Simulation summary

amorphous SiO2 after drying, with 1.4 free OH/nm² and exposed, strained Si centers, surface O atom (bonded to Si, and to Hf of the adsorbate; 0.2 Å below the adsorbate-free surface's top heavy atom; one of 2 alike) beside reacted HfF4 (split into F2Hf (on O) and 2 × F (on Si)), coverage 0.69 per nm² by HSE06 ΔSCF on r2SCAN+rVV10 geometries (remark: its lab check passed, but had no case like this; one small patch, and a learned potential made the glass; the surface is metastable, as it has a lower form; other products may be lower) → core-level O 1s binding energy (from the vacuum level of the adsorbate-free surface, calibrated to one measured line) 537.18 eV, core-level O 1s binding-energy shift (relative to the substrate's own line) -0.98 eV
reaction Si2H6* + Br* → SiH3SiH2* + HBr* on Si-terminated C54-TiSi2(111) precovered with 8.8 Br per nm², 1.36 nm² cell by harmonic transition-state theory on rev-vdW-DF2 (remark: this method missed its lab check on clean surfaces' barriers; the surface itself rearranges; the layer has a lower arrangement that the search missed; the barrier may be too high, as the path starts above the reactants' lowest state; the layer rearranges into a lower form than its reference; the search may have missed a lower arrangement of the layer; may include a further rebuilding of the surface; the layer is metastable) → log10 of the forward rate constant in s⁻¹ (200 °C, per site at unit coverages) -10.7, log10 of the forward rate constant in s⁻¹ (300 °C, per site at unit coverages) -6.9, log10 of the forward rate constant in s⁻¹ (400 °C, per site at unit coverages) -4.2
Ru (P63/mmc), solute Au on the (0001) surface, unreconstructed, with the A step (close-packed, with a square microfacet), on the vicinal (01-19) surface with terraces 10.5 Å wide on average, between A and B steps in turn, one Au per 8.1 Å of step, relative to Au in place of a top-layer Ru atom in the terrace's middle by DFT-PBEsol (remark: not checked against measurements) → site energy (in place of a step-edge Ru atom) -0.32 eV, site energy (in place of a top-layer Ru atom at the step's foot) 0.47 eV, site energy (attached to the step as an adatom, with the extra Ru atom at the bulk's energy) -0.20 eV, site energy (as an adatom on the terrace, with the extra Ru atom at the bulk's energy) 0.64 eV
Cu(111) covered by one pseudomorphic Pd monolayer by DFT-PBEsol (remark: the added element's arrangement is assumed) → work function 5.3 eV